DFT results

compound	space group	method	result
KOs2O5F	I41md	r2SCAN+rVV10	largest altermagnetic splitting between spin-up and spin-down bands 0.41 eV; average altermagnetic spin splitting 0.089 eV; energy of the lowest non-altermagnetic order relative to the lowest altermagnetic order 92.2 meV per magnetic atom
CaF8Hg6	R-3m	hybrid DFT (HSE06)	calculated band gap 2.3 eV
Cl2K2O6	P21/m	G0W0 with the Bethe-Salpeter equation (from r2SCAN)	calculated optical energy gap from BSE on top of G0W0 3.82 eV; lowest G₀W₀-BSE excitation energy at Q = 0 3.83 eV; calculated excitonic binding energy entering the optical bandgap 3.51 eV
Eu2BrClF2	P4mm	DFT (r2SCAN)	mean atomic volume 21 A^3/atom
NiMn2Cl6	Pnnm	r2SCAN+U	mean atomic volume 22 A^3/atom
CsF5Pd2	Imma	r2SCAN+rVV10	largest altermagnetic splitting between spin-up and spin-down bands 0.39 eV; average altermagnetic spin splitting 0.050 eV; energy of the lowest non-altermagnetic order relative to the lowest altermagnetic order 2.6 meV per magnetic atom
CoCr2Li3O6	C2/m	r2SCAN+U	maximum magnetic moment on an individual atom 2.40 μB; saturation magnetization 0.00 T; magnetic energy difference ΔE = E_other − E_FM (lowest-energy other order) -41 meV per magnetic atom
Co2Ge2Y	I4/mmm	DFT (r2SCAN)	bulk modulus B 123 GPa